DFT results

[SG4] Ti3CN2 (P21/m), Cl substituting for C, 1 in 4: DOS within ~0.4 eV of E_F = 0.383 states/eV per atom
[HSE06] In3NPSb (Cm): DOS within ~0.4 eV of E_F = 0.097 states/eV per atom
[LDA] ScPdP (P31m) (remark: doubtful: the average over energy may be far from the value at the Fermi level itself, and can even change the other way): DOS within ~0.4 eV of E_F = 0.267 states/eV per atom
[PBEsol] Mn6FePt (P4/mmm) (remark: doubtful: the cells may be in different spin or electronic states, so their differences needn't come from the stated change): DOS within ~0.4 eV of E_F = 1.010 states/eV per atom, spin polarization near E_F = 4.87 %, maximum local spin moment = 2.556 μB
[r2SCAN] CoNi2AgAl4 (P4/mmm), neutral Ni-on-Ag antisite defect, 32-atom host supercell: DOS within ~0.4 eV of E_F = 0.337 states/eV per atom, spin polarization near E_F = -12.04 %, maximum local spin moment = 1.154 μB
[r²SCAN+SOC] Ta5Pd2 (I4/mmm), Sn dopant on a Ta site (next to 5 Pd and 9 Ta), substituted fraction x = 1/25: DOS within ~0.4 eV of E_F = 0.828 states/eV per atom
[r²SCAN-L] Hf2Ta2Se7Te (Pm), neutral Ta interstitial, 24-atom cell: DOS within ~0.4 eV of E_F = 0.362 states/eV per atom
[HSE06] Sc2HfNiCu2Al3 (Cm), neutral missing Al atom (site 2 of 2), 27-atom host supercell: DOS within ~0.4 eV of E_F = 0.444 states/eV per atom
[PBEsol] Mn2FePt2Ni7 (Cmmm), neutral Ni-on-Mn antisite defect, 24-atom host supercell: DOS within ~0.4 eV of E_F = 1.077 states/eV per atom, spin polarization near E_F = -20.79 %, total magnetic moment per cell = 26.02 μB, maximum local spin moment = 3.300 μB
[PBEsol] BaGa3Al4 (P4/mmm): DOS within ~0.4 eV of E_F = 0.239 states/eV per atom
[PBEsol] Ru2NiCu (P4/mmm), neutral Ru-on-Cu antisite, 36-atom cell: DOS within ~0.4 eV of E_F = 1.270 states/eV per atom
[HSE06+D3(BJ)] 6R-TaS2, Mo dopant on a Ta site (site 1 of 2), substituted fraction x = 1/8 (remark: doubtful: the cells may differ in a second way, such as a distortion that only some of them made, so their differences needn't come from the stated change): DOS within ~0.4 eV of E_F = 0.421 states/eV per atom
[PBEsol] Ag4Zn2Al (Cmmm), neutral missing Ag atom (10-fold site), 28-atom host supercell (remark: doubtful): DOS within ~0.4 eV of E_F = 0.300 states/eV per atom
[r²SCAN+rVV10] PtPd2Al (Fmmm): DOS within ~0.4 eV of E_F = 0.544 states/eV per atom
[rSCAN] Ru4BeSn7 (Imma), distant pair: DOS within ~0.4 eV of E_F = 0.596 states/eV per atom
[r2SCAN] Pt5NiAs (Pmmm), P dopant on an As site, substituted fraction x = 1/4 (remark: doubtful: the cells may be in different spin or electronic states, so their differences needn't come from the stated change): DOS within ~0.4 eV of E_F = 0.646 states/eV per atom, maximum local spin moment = 1.324 μB